First-principles data

Q: What does r2SCAN+rVV10, for its lowest face give for MoRu₃Y₂ in R-3m?
A: The E_surf is 2.13 J/m^2 and the Φ is 2.87 eV.

Task: estimate the r2SCAN, for its lowest face result for B₃Rh₇ in P6₃mc.
Answer: E_surf 2.12 J/m^2 and Φ 5.18 eV

Task: estimate the r2SCAN, for its lowest face result for N₄Sc₃Ta in Cmmm.
Answer: E_surf 1.48 J/m^2 and Φ 2.12 eV

Q: What does r2SCAN, for its lowest face give for S₆SnTa₃ in P6₃/mcm?
A: The E_surf is 0.17 J/m^2 and the Φ is 4.21 eV.

Q: What does r2SCAN, for its lowest face give for GdO₆RhSr₃ in R-3c?
A: The E_surf is 0.96 J/m^2 and the surface IP is 2.80 eV.

Q: What does r2SCAN, for its lowest face give for C₂HfZr₃ in P-3m1?
A: The E_surf is 1.41 J/m^2 and the Φ is 3.85 eV.

Task: estimate the r2SCAN, for its lowest face result for AlAuMg₂ in Cmcm.
Answer: E_surf 0.85 J/m^2 and Φ 4.15 eV

Task: estimate the r2SCAN+U, for its lowest face result for tetragonal strontium nickel molybdate.
Answer: E_surf 1.10 J/m^2 and surface IP 5.85 eV

Task: estimate the r2SCAN, for its lowest face result for O₅SbTa in C2/c.
Answer: E_surf 1.01 J/m^2 and surface IP 6.86 eV

Task: estimate the r2SCAN, for its lowest face result for ZrPd6Au in P4/mmm.
Answer: E_surf 1.39 J/m^2 and Φ 5.06 eV

Task: estimate the r2SCAN, for its lowest face result for GeMnPt₅ in P4/mmm.
Answer: E_surf 1.50 J/m^2 and Φ 5.07 eV

Task: estimate the r2SCAN+rVV10, for its lowest face result for HgCd3Te4 in P-4m2.
Answer: E_surf 0.23 J/m^2 and surface IP 5.64 eV

Q: What does r2SCAN, for its lowest face give for InNi₆Te₂ in I-4m2?
A: The E_surf is 0.06 J/m^2 and the Φ is 4.43 eV.

Task: estimate the r2SCAN+rVV10, for its lowest face result for germanium monoxide (GeO) in P2₁2₁2₁.
Answer: E_surf 0.43 J/m^2 and surface IP 5.59 eV

Q: What does r2SCAN, for its lowest face give for GaRh₃Y₂ in R-3m?
A: The E_surf is 1.59 J/m^2 and the Φ is 3.62 eV.

Task: estimate the r2SCAN, for its lowest face result for BaMn₂P₂ in I4/mmm.
Answer: E_surf 0.70 J/m^2 and surface IP 1.17 eV